Ti2RuSi in Fm-3m, #225 by DFT (r2SCAN) → largest atomic moment 0.68 μB, magnetisation 0.00 T, size of the spin polarisation at Fermi level 0.00 %, lead of parallel spins over the best other order -17.5 meV per magnetic atom
Na3BaCrW2ReO12 in P2/c, #13 by r2SCAN+U → largest atomic moment 2.37 μB, magnetisation 0.00 T, lead of parallel spins over the best other order -107.6 meV per magnetic atom
FeReF7 in C2/m by r2SCAN+U+rVV10 → largest atomic moment 4.05 μB, magnetisation 0.00 T, lead of parallel spins over the best other order -105 meV per magnetic atom
Fe2AlVO6 in R3 by r2SCAN+U → largest atomic moment 3.92 μB, magnetisation 0.95 T, lead of parallel spins over the best other order -129 meV per magnetic atom
TiMo4Fe3 in R-3m, #166 by DFT (PBEsol) → largest atomic moment 1.53 μB, magnetisation 0.43 T, size of the spin polarisation at Fermi level 53 %, lead of parallel spins over the best other order 13 meV per magnetic atom
Ni3SiO5 in R-3, #148 by r2SCAN+U → largest atomic moment 1.67 μB, magnetisation 0.00 T, lead of parallel spins over the best other order -54 meV per magnetic atom
ThCo4Si in P-6m2, #187 by DFT (r2SCAN) (remark: the magnetic order is undecided) → largest atomic moment 1.78 μB, magnetisation 0.61 T, size of the spin polarisation at Fermi level 42 %, lead of parallel spins over the best other order 4 meV per magnetic atom
La8Fe4Ti4SiAs3N12 in Pm, #6 by DFT (r2SCAN) (remark: the magnetic order is undecided) → largest atomic moment 2.90 μB, magnetisation 0.02 T, size of the spin polarisation at Fermi level 44 %, lead of parallel spins over the best other order -196.1 meV per magnetic atom
MnBr2 in P-3, #147 by r2SCAN+U+rVV10 → largest atomic moment 4.55 μB, magnetisation 0.52 T, lead of parallel spins over the best other order -13 meV per magnetic atom; vs observed: MnBr2 (CdI2 type, P-3m1): ordered moment = 5 μB (for Mn)
CuGe2O5 in Pmma, #51 by DFT (r2SCAN) → largest atomic moment 0.62 μB, magnetisation 0.00 T, lead of parallel spins over the best other order -21 meV per magnetic atom
K4LiSn2N3 in P212121, #19 by DFT (r2SCAN) → largest atomic moment 0.27 μB, magnetisation 0.00 T, lead of parallel spins over the best other order -4 meV per magnetic atom
CuMn(CO3)2 in P-1, #2 by r2SCAN+U → largest atomic moment 4.24 μB, magnetisation 0.47 T, lead of parallel spins over the best other order -27 meV per magnetic atom